compound	symmetry	case	theory	remark	result
zincite (ZnO)	-	In at the Zn position next to an O vacancy defect, total magnetic moment 1 μB for q = +2 and 0 μB for q = +1	DFT (r2SCAN)	one charge is never the lowest (negative U); the pair isn't bound at some charges; one charge would lose its carrier to a band; such energies were too low in their lab check	photon energy of vertical emission on electron capture at charge +2, if radiative 0.75 eV; vertical optical transition energy for hole ionization at q = +2 0.50 eV
cassiterite (SnO<sub>2</sub>)	-	Al at the Sn position, total magnetic moment 1 μB for q = 0 and 0 μB for q = -1	hybrid DFT (HSE06)	from an extrapolated curve; such values missed their lab check	relaxation energy in charge state 0, from the equilibrium geometry of charge state -1 1.04 eV; Huang–Rhys S of the final charge state 0 after a vertical transition at the geometry of charge state -1 29
reaction Rh(EtCp)(chd)* + H* → Rh(chd)* + EtCpH* on Rh(211)	-	EtCpH: 1-ethylcyclopentadiene, chd: 1,3-cyclohexadiene	harmonic transition-state theory on r²SCAN+rVV10//rev-vdW-DF2	the same calculation in rev-vdW-DF2 missed its lab check on barriers; the path may rise further; only an estimate, as no saddle converged; the slab's lower magnetic state isn't used	log10 of the site-normalized backward rate constant in s⁻¹ at unit coverages, 300 °C -22.7
bare monoclinic ZrO2(-111)	-	ordered monolayer of the amine C6H7N (R-NH2 → RNH2*, R = phenyl), 2.25 molecules per nm², 1 per cell	BEEF-vdW on rev-vdW-DF2 geometries	this kind of calculation missed its lab check; such changes were mostly too negative	work function shift ΔΦ on coating (vacuum-level step, excluding band bending) -1.12 eV
melt-quenched amorphous InGaZnO<sub>4</sub> (quench rate 3 K/ps)	-	O atom (bonded to 1 In, 1 Ga and 2 Zn; 3.04 Å from the defect) at an O vacancy (charge +2; the missing O was bonded to 2 In and 2 Zn; nearest metals Zn at 2.1 Å, In at 2.2 Å, In at 2.3 Å, Zn at 2.5 Å and Ga at 2.7 Å)	LAK on r²SCAN geometries	such values missed their lab check; a learned potential made the glass; includes a lasting rearrangement of the glass	C_Q(¹⁷O) -3.14 MHz
Ni<sub>3</sub>Al	Pm-3m	L12, (111)[11-2] shear, remaining stress components relaxed to zero	DFT-PBEsol	-	d(Ni–Al) of the most stretched bond at shear strain γ = 0% 2.490 Å; d(Ni–Al) of the most stretched bond at shear strain γ = 1.4% 2.504 Å; d(Ni–Al) of the most stretched bond at shear strain γ = 3.5% 2.526 Å; d(Ni–Al) of the most stretched bond at shear strain γ = 7% 2.563 Å; d(Ni–Al) of the most stretched bond at shear strain γ = 10.5% 2.601 Å
MeOH adsorbed on bare α-Al2O3(1-102)	-	coverage 0.82 per nm², intact	r²SCAN+rVV10	-	surface distortion energy 0.40 eV; deformation energy of the adsorbate 0.13 eV; adsorbate-surface interaction energy relative to the deformed fragments -2.33 eV; change in nonlocal dispersion energy on adsorption -0.21 eV; zero-point vibrational energy difference upon adsorption 0.07 eV; harmonic wavenumber of the highest-frequency adsorbate mode 3137 cm^-1
gas-phase dissociation MoCl2(NCMe)2⁻ (rearranged) → MoCl2(NCMe)⁻ + MeCN	-	NCMe: acetonitrile	ωB97M-V//ωB97X-D3(BJ)	not checked against measurements; the ion may have a lower form; a ground state's spin is unsure	0 K dissociation energy 0.63 eV
CCHCHCHC adsorbed on Al/Cu-terminated θ-CuAl2(101)	-	-	rev-vdW-DF2	-	d<sub>min</sub>(C–Al), adsorbate C to surface Al 1.97 Å; d<sub>min</sub>(C–Cu), adsorbate C to surface Cu 2.10 Å; r<sub>max</sub>(C–C), adsorbate-internal bonds 1.48 Å; C–H bond distance in the adsorbate 1.10 Å
reaction Ru(acac)3* → Ru(acac)2* + acac* on Al-terminated RuAl(100) precovered with 11.2 H per nm²	-	1.61 nm² cell, acac: acetylacetonate	harmonic transition-state theory on rev-vdW-DF2	this method missed its lab check on clean surfaces' barriers; any barrier to entering the layer is left out; may be too fast, as any rise to the separated fragments isn't counted	log10 γ (reaction probability per gas-phase collision with the surface, no blocking by the layer, 300 °C) 0.0
amorphous InZnO_x (In/Zn = 1/2)	-	Zn atom (bonded to 4 O; 3.12 Å from the defect) at an O vacancy (charge 0; the missing O was bonded to 4 Zn; nearest metals Zn at 1.4 Å, Zn at 1.6 Å, Zn at 1.7 Å, Zn at 2.3 Å and Zn at 3.1 Å)	HSE06 on r²SCAN geometries	such values missed their lab check; a learned potential made the glass; the sign means little, as η is near 1	QCC C_Q for Zn-67 -13.7 MHz
RuSi	Pm-3m	Ni at the Ru position	DFT (r2SCAN)	-	Ni Bader charge -0.22 e; local magnetic moment on Ni 0.47 Bohr magnetons; relaxation volume -1.5 Å³; shortest nickel-silicon distance 2.50 Å; shortest nickel-ruthenium distance 2.89 Å
amorphous multicomponent oxide with In, Ga and Zn cations in a mole ratio of 4:1:1	-	O atom (bonded to 2 In, 1 Ga and 1 Zn; 2.90 Å from the defect) at interstitial H (charge +1; as a hydroxyl; nearest metals In at 2.5 Å, In at 2.6 Å, In at 2.6 Å, In at 2.7 Å and Ga at 2.8 Å)	HSE06 on r²SCAN geometries	such values missed their lab check; a learned potential made the glass	C_Q(¹⁷O) -2.07 MHz
La/V co-doped tetragonal HfO<sub>2</sub> (P42/nmc) with 9.38% La and 9.38% V on the cation sites	-	no applied stress, one SQS realization with cell contents Hf<sub>26</sub>La<sub>3</sub>V<sub>3</sub>O<sub>64</sub>	r²SCAN+rVV10	the tetragonal cell is distorted, and is tetragonal only on average	average Bader charge of La 2.16 e; average Bader charge of Hf 2.73 e; average Bader charge of V 2.32 e; average Bader charge of O -1.32 e
amorphous multicomponent oxide with In, Ga and Zn cations in a mole ratio of 1:4:1	-	In atom (neighbours O at 2.00, 2.05, 2.12, 2.13 and 2.56 Å; nearest metal Ga at 3.17 Å; 4.63 Å from the defect) at an O vacancy (charge +1; the missing O was bonded to 3 Ga; nearest metals Ga at 1.8 Å, Ga at 2.1 Å, Ga at 3.0 Å, Zn at 3.1 Å and Ga at 3.5 Å)	DFT (r2SCAN)	a learned potential made the glass; this form is never the stable one in HSE06	spin-up minus spin-down s-electron count in the atomic PAW sphere 0.007 electrons; spin-up minus spin-down p occupancy of the atom's PAW sphere 0.002 electrons; local d spin magnetization in the PAW sphere 0.000 electrons
adsorbate-free Ta (110) facet	-	surface Ta atom (bonded to H and 10 Ta; level with the adsorbate-free surface's top heavy atom) beside reacted SiH2I2 (split into SiH (on Ta), H (on Ta) and 2 × I (on Ta)), adsorbate coverage of 0.81 per nm²	r²SCAN ΔSCF on r²SCAN+rVV10 geometries	its lab check passed, but had no case like this; other products may be lower	Ta 4f7/2 binding energy (referenced to the Fermi level, calibrated to one measured line) 21.89 eV; XPS chemical shift of Ta 4f7/2 from the substrate component 0.32 eV; Ta 4f7/2 XPS shift due to initial-state effects, measured from the substrate's own peak 0.42 eV; Ta 4f7/2 final-state shift vs. the substrate line -0.10 eV
the gas-phase insertion TiI4 + SiHCl → Ti(SiHClI)I3	-	-	ωB97X-D3(BJ)	-	length of the reacting Ti–I bond in the first reactant 2.49 Å; Mayer bond index for the Ti-I bond that reacts in the first reactant 1.33; q(Ti) (Hirshfeld, reactant 1) 0.17 e
reaction SiH3CH3* → CH3* + SiH3* on Si-terminated NbSi2(10-12) precovered with 7.8 CH3 per nm²	-	periodic surface cell of 1.53 square nanometres	optB88-vdW//rev-vdW-DF2	the same calculation in rev-vdW-DF2 missed its lab check on clean surfaces' barriers; the surface itself rearranges; the barrier may be far too high, as the path may not begin at the reactant's lowest pose; the layer rearranges into a higher form than its reference, and a lower one may exist; may include a further rebuilding of the surface; only an estimate, as no saddle converged	E<sub>TS</sub> − E<sub>IS</sub>, with the adsorbed reactant as initial state 1.83 eV
bare anatase TiO2(101)	-	recoil ejection of O from the surface, O on top of the slab, bound to the surface by 2 O-Ti bonds, kicked 25° off the outward normal along a random unobstructed azimuth, 1.16 nm² lateral cell, 0 K	r²SCAN molecular dynamics	not checked against measurements; from the kinematics of one elastic head-on hit from behind, so not a sputtering threshold	minimum He projectile energy E<sub>min</sub> for the threshold recoil 14.5 eV; minimum Ne projectile energy E<sub>min</sub> for the threshold recoil 9.41 eV; minimum Ar projectile energy E<sub>min</sub> for the threshold recoil 11.4 eV; minimum Kr projectile energy E<sub>min</sub> for the threshold recoil 17.2 eV; minimum Xe projectile energy E<sub>min</sub> for the threshold recoil 24.0 eV; lowest primary electron energy able to impart the threshold recoil 63.7 keV
reaction Co(Me-amd)2* → Co(Me-amd)* + Me-amd* on Si-terminated CoSi2(111) precovered with 16.1 Si per nm²	-	1.49 nm² cell, Me-amd: N,N'-dimethylacetamidinate	rev-vdW-DF2	the saddle has no imaginary mode on a rigid slab	transition-state Co–N bond length for the bond being broken 2.87 Å; q<sub>Bader</sub>(ads) at the TS -1.79 e; E<sub>ZPE</sub>(TS) − E<sub>ZPE</sub>(IS) -0.02 eV
amorphous multicomponent oxide with In, Ga and Zn cations in a mole ratio of 3:2:1	-	O atom (bonded to 2 In and 2 Zn at 1.90 to 2.42 Å), undefected host, quenched structure no. 7	HSE06 on r²SCAN geometries	such values missed their lab check; a learned potential made the glass; the sign means little, as η is near 1	C_Q(¹⁷O) -2.55 MHz
the gas-phase ion-pair formation e⁻ + MoCl4(OMe) → MoCl3(OMe)⁺ + Cl⁻ + e⁻	-	-	CCSD(T)//ωB97X-D3(BJ)	not checked against measurements; some of this molecule's thresholds have a large triples correction	0 K thermochemical limit for the reaction 6.90 eV
the reaction Ti(CH3)2Cp2* + H* → Ti(CH3)Cp2* + CH4* on Si-terminated C49-TiSi2(021) (axes a < c < b)	-	-	rev-vdW-DF2	this method missed its lab check; the saddle is only one stage's, and another may be higher; the barrier may be far too high, as the path may not begin at the reactant's lowest pose; DFT didn't follow the whole path	E<sub>a</sub> relative to separately adsorbed reactants 1.40 eV
InAlP2 (P-4m2) with Zn on 6.25% of the Al sites (6.8×10²⁰ cm⁻³)	-	ordered alloy, periodic array of neutral dopants, at the undoped r2SCAN lattice, no spin-orbit coupling	LAK on r²SCAN geometries	the same calculation in HSE06 missed its lab check	optical effective mass of the undoped host at the same hole concentration in the rigid-band approximation 0.700 mₑ; unscreened plasma energy of the undoped host in the rigid-band approximation at the same hole concentration 1.16 eV
orthorhombic (Pca2_1) Hf<sub>0.5</sub>Zr<sub>0.5</sub>O<sub>2</sub>(001) ferroelectric capacitor with Mo(110) electrodes at zero bias	-	8 cation planes thick, ordered alloy, bcc Mo strained to fit the film, abrupt single-domain model, polarization counted from cubic fluorite, with V in place of all the outermost cations and 1/2 O added for each outermost cation at its top interface, polarized toward the top interface, planes counted from the interface that the polarization points away from	r²SCAN+rVV10	not checked against measurements	out-of-plane polar displacement of cations relative to anions in cation layer 2 0.30 Å; out-of-plane polar displacement of cations relative to anions in cation layer 3 0.31 Å; out-of-plane polar displacement of cations relative to anions in cation layer 4 0.31 Å; out-of-plane polar displacement of cations relative to anions in cation layer 5 0.32 Å; out-of-plane polar displacement of cations relative to anions in cation layer 6 0.32 Å; out-of-plane polar displacement of cations relative to anions in cation layer 7 0.34 Å
Pd2Al3	P-3m1	D513 structure, in tension along [10-10], other stresses relaxed	DFT (r2SCAN)	-	interatomic distance of the most elongated Pd-Al neighbor pair at 0% strain in tension 2.565 Å; interatomic distance of the most elongated Pd-Al neighbor pair at 1% strain in tension 2.586 Å; interatomic distance of the most elongated Pd-Al neighbor pair at 2.5% strain in tension 2.620 Å; interatomic distance of the most elongated Pd-Al neighbor pair at 5% strain in tension 2.678 Å; interatomic distance of the most elongated Pd-Al neighbor pair at 7.5% strain in tension 2.742 Å; interatomic distance of the most elongated Pd-Al neighbor pair at 10% strain in tension 2.807 Å
rock-salt MgO supercell with 6 of its 16 Mg atoms replaced by Be	-	space group P1, single quasi-random configuration, relaxed stress-free cell, referred to pseudocubic axes a ≤ b ≤ c	r²SCAN+rVV10	not checked against measurements; the rock-salt cell is probably only metastable; the rock-salt cell is far from its ideal form	greatest deviation of any interaxial angle from 90° 7.0 °
Ge-Ge bond oxidation of GeH(SiH<sub>3</sub>)<sub>2</sub>-GeH<sub>3</sub> (SiGe cluster model) by peracetic acid in aqueous solution	-	3 additional explicit water molecules, 1 M etchant, single-step oxidation	LC-ωPBE-D3(BJ)/SMD//B3LYP-D4	this method missed its lab check; the change with temperature is unreliable; B3LYP-D4 and ωB97M-V disagree, so the saddle may be misplaced; ωB97M-V's barriers for Ge and SiGe are far above those from measured etch rates	decadic logarithm of the Eyring–Polanyi rate per bond in s⁻¹ at 80 °C with etchant at 1 mol dm⁻³ -14.8
hydroxylated monoclinic HfO<sub>2</sub>(-111) with 2.3 singly coordinated (terminal) OH, 2.3 bridging OH and 2.3 H<sub>2</sub>O per nm²	-	reaction O-H* + InMe3 → O-InMe2* + CH4 (first ligand exchange), 1.31 nm² simulation cell	transition-state theory on r²SCAN+rVV10	this method missed its lab check on barriers; other bonds change too	log10(k/s⁻¹) from the adsorbed state at 100 °C 6.9; log10(k/s⁻¹) from the adsorbed state at 200 °C 8.3; log10(k/s⁻¹) from the adsorbed state at 300 °C 9.2; log10(k/s⁻¹) from the adsorbed state at 400 °C 9.8
reaction Ni(CH2CHCH2)(Cp)* + H* → Ni(CH2CHCH2)* + CpH* on Ni/Si-terminated NiSi(010) (axes b < a < c)	-	-	rev-vdW-DF2	the saddle is only one stage's, and another may be higher; DFT didn't follow the whole path	transition-state Ni–C bond length for the bond being broken 3.14 Å; carbon-hydrogen distance in the activated complex (bond being formed) 1.13 Å; imaginary frequency of the transition state (magnitude, rigid slab) 23 cm^-1; q<sub>Bader</sub>(ads) at the TS -1.44 e; E<sub>ZPE</sub>(TS) − E<sub>ZPE</sub>(IS) 0.08 eV
hexagonal BN	-	Mg at the B position, total magnetic moment 2 μB for q = +1 and 1 μB for q = 0	DFT (r2SCAN)	it has rearranged away from the named sites	ΔQ (+1/0) 2.00 amu^½ Å; max. atomic displacement, +1/0 0.30 Å
MgO	Fm-3m	Fe at the Mg position, charge -1, spin 3/2, about D2h symmetry, nucleus: Mg with 6 O at 2.01 to 2.11 Å, 4.23 Å from the atom with the most spin, mean of 2 alike	hybrid DFT (HSE06)	the isotropic part lacks core polarization	isotropic hyperfine constant a(²⁵Mg) -0.66 MHz; ²⁵Mg axial hyperfine parameter b (A∥ = a + 2b) -0.10 MHz